First-principles data

According to r2SCAN+rVV10, Bi₂CsInRb₂ (Ibam) has a shortest In–Bi bond length of 3.00 Å, a shortest Rb–Bi bond length of 3.66 Å and a shortest Cs–Bi bond length of 3.87 Å.
At the r2SCAN+U+rVV10 level, I₆Rb₂TlV (R-3) shows a shortest V–I bond length of 2.79 Å, a shortest Tl–I bond length of 3.36 Å and a shortest Rb–I bond length of 3.65 Å.
According to r2SCAN, MnPd₁₂Sc₃ (P4/mmm) has a shortest Mn–Pd bond length of 2.76 Å, a shortest Pd–Pd bond length of 2.76 Å and a shortest Sc–Pd bond length of 2.80 Å.
According to r2SCAN+rVV10, C13H18O2S5 (C2/c) has a shortest C–H bond length of 1.09 Å, a shortest C–O bond length of 1.21 Å, a shortest C–C bond length of 1.37 Å and a shortest C–S bond length of 1.65 Å.
At the r2SCAN level, Na₅P₄TaYb (Cc) shows a shortest Ta–P bond length of 2.37 Å, a shortest Na–P bond length of 2.81 Å and a shortest Yb–P bond length of 2.84 Å.
According to r2SCAN, GeIn₂O₆Zn (R3) has a shortest Ge–O bond length of 1.87 Å, a shortest Zn–O bond length of 1.99 Å and a shortest In–O bond length of 2.11 Å.
According to r2SCAN, As₂Ce₃N₂ (C2/m) has a shortest Ce–N bond length of 2.26 Å and a shortest Ce–As bond length of 2.90 Å.
At the r2SCAN level, As₃KO₁₂Sn₂ (R-3c) shows a shortest As–O bond length of 1.67 Å, a shortest Sn–O bond length of 2.03 Å and a shortest K–O bond length of 2.78 Å.
According to r2SCAN+rVV10, Cl₆LiNpRb (P-31c) has a shortest Li–Cl bond length of 2.57 Å, a shortest Np–Cl bond length of 2.61 Å and a shortest Rb–Cl bond length of 3.24 Å.
At the r2SCAN level, AsBiHf₂ (P6₃/mmc) shows a shortest Hf–As bond length of 2.66 Å and a shortest Hf–Bi bond length of 3.00 Å.
According to r2SCAN, Na₆Si₂Zn (C2/m) has a shortest Zn–Si bond length of 2.34 Å, a shortest Na–Si bond length of 2.99 Å and a shortest Na–Zn bond length of 3.00 Å.
At the r2SCAN level, ordered Ba₀.₇₅Sr₀.₂₅Ag (Pm) shows a shortest Ag–Ag bond length of 2.92 Å, a shortest Sr–Ag bond length of 3.36 Å and a shortest Ba–Ag bond length of 3.43 Å.
According to r2SCAN+rVV10, C₃₆H₃₄N₄O₄ (P-1) has a shortest H–N bond length of 1.01 Å, a shortest C–H bond length of 1.08 Å, a shortest C–O bond length of 1.23 Å, a shortest C–C bond length of 1.38 Å and a shortest C–N bond length of 1.38 Å.
According to r2SCAN, PTiV (Pnma) has a shortest V–P bond length of 2.37 Å and a shortest Ti–P bond length of 2.53 Å.
According to r2SCAN, B₇CsLi₄Na₂O₁₄ (P-1) has a shortest B–O bond length of 1.33 Å, a shortest Li–O bond length of 1.84 Å, a shortest Na–O bond length of 2.32 Å and a shortest Cs–O bond length of 3.07 Å.
According to r2SCAN+rVV10, C₅H₁₂F₅N₂P (Cc) has a shortest C–H bond length of 1.08 Å, a shortest C–N bond length of 1.33 Å and a shortest P–F bond length of 1.62 Å.
According to r2SCAN, Hf5ZrFe4 (P4/mmm) has a shortest Hf–Fe bond length of 2.70 Å and a shortest Hf–Zr bond length of 3.16 Å.
At the r2SCAN+rVV10 level, GeTaTe4 (Cmc21) shows a shortest Ge–Te bond length of 2.69 Å, a shortest Ge–Ta bond length of 2.77 Å and a shortest Ta–Te bond length of 2.85 Å.
According to r2SCAN, Al₃AsV₁₂ (Pmmm) has a shortest V–V bond length of 2.35 Å, a shortest V–As bond length of 2.64 Å and a shortest V–Al bond length of 2.66 Å.
At the r2SCAN+rVV10 level, NbS2 (R-3m) shows a shortest Nb–S bond length of 2.48 Å.
At the r2SCAN+rVV10 level, B₂Ca₂FeRu (P-4m2) shows a shortest Fe–B bond length of 2.07 Å, a shortest Ru–B bond length of 2.07 Å and a shortest Ca–B bond length of 3.04 Å.
According to r2SCAN+rVV10, Mg₂SiTe₄ (I-42m) has a shortest Si–Te bond length of 2.52 Å and a shortest Mg–Te bond length of 2.79 Å.
According to r2SCAN, Cs₂F₁₀H₄Ir (P2₁/c) has a shortest H–F bond length of 0.96 Å, a shortest Ir–F bond length of 1.92 Å and a shortest Cs–F bond length of 3.09 Å.
According to r2SCAN, Au₂Pd₉Zn (P4/mmm) has a shortest Pd–Pd bond length of 2.71 Å, a shortest Pd–Zn bond length of 2.71 Å and a shortest Pd–Au bond length of 2.78 Å.